Computed values

Q: What does r2SCAN+rVV10 give for Zn2ZrS4 [Pnnm]?
A: The formation energy is -1.3 eV/atom.